Task: estimate the r2SCAN meta-GGA result for NaLi₄CrO₄ [Pmmn, no. 59].
Answer: theoretical band gap on the k-point mesh, which may exceed the true gap (0 if below 0.1 eV) 0.82 eV

Q: What does DFT (PBEsol) give for Ti₃Fe₄ [I4/mmm, no. 139] (remark: doubtful)?
A: The density of electronic states g(E) within roughly 0.2 eV on either side of the Fermi level is 1.106 states/eV per atom, the near-EF spin polarization is -9.44 % and the largest on-site spin moment is 1.876 μB.

Q: What does optB86b-vdW give for In₆C₃N₂ [R3̄m, no. 166]?
A: The density of electronic states g(E) within roughly 0.4 eV on either side of the Fermi level is 0.114 states/eV per atom.

Task: estimate the DFT (PBEsol) result for B₆P₅As [Cm, no. 8].
Answer: cell volume per atom 11.9 Å3/atom

Task: estimate the DFT (PBEsol) result for Pb2SnSiSb4 [I-4] (at 1.5 GPa).
Answer: cell volume per atom 26.7 Å3/atom

Task: estimate the HSE06 hybrid DFT result for RbCrVCl₆ [P312, no. 149].
Answer: largest on-site spin moment 2.866 μB

Task: estimate the MS-PBEl result for FeC₄O₄ [Ibam, no. 72] (uniaxial strain ε = +2% along [100]).
Answer: hole eff. mass (directional harmonic avg.) 3.422 mₑ

Task: estimate the DFT (PBEsol) result for InGaBi₂ [C2/m, no. 12] ((001) in-plane biaxial strain of +1.6%).
Answer: cell volume per atom 27.5 Å3/atom

Q: What does HSE06 hybrid DFT give for BaCa5O6 [C2/m] (on the lattice of BaSr5O6)?
A: The theoretical bandgap is 4.63 eV.

Q: What does DFT (PBEsol) give for AlGaNb2O8 [Cm] (-0.5% uniaxial strain along [001]) (remark: doubtful)?
A: The hole eff. mass (directional harmonic avg.) is 2.709 mₑ.

Q: What does DFT (PBEsol) give for barium metaphosphate (BaP₂O₆) [C2/c, no. 15]?
A: The conduction-band effective mass is 0.52 mₑ.

Q: What does DFT (PBEsol) give for In₃Al₂P₃Sb₂ [Imm2, no. 44] (uniaxial strain ε = -0.5% along [100])?
A: The conduction-band effective mass is 0.07 mₑ.

Task: estimate the HSE06 hybrid DFT result for Au₂SnS₂Se [Cmc2₁, no. 36] (remark: doubtful: it includes the strain energy of another functional's geometry).
Answer: ΔHf -0.21 eV atom⁻¹

Task: estimate the r2SCAN meta-GGA result for Ru₃Ir₄ [I4/mmm, no. 139] (in the Ni₃Ir₄ lattice).
Answer: average nearest-neighbor distance 2.572 angstrom and average Ru-site bond length (12 nearest neighbors) 2.613 angstrom

Q: What does rev-vdW-DF2 give for Sc2Zn2O5 [P-3m1]?
A: The lowest q = 0 optical phonon frequency ν_opt (minus sign if imaginary) is 51.94 cm⁻¹.

Task: estimate the DFT (PBEsol) result for CdMgZn₃O₅ [P1, no. 1] (uniaxial strain ε = -1.2% along [010]).
Answer: E_strain 0.562 meV per atom and axial stress under uniaxial loading (tensile positive) -1.099 GPa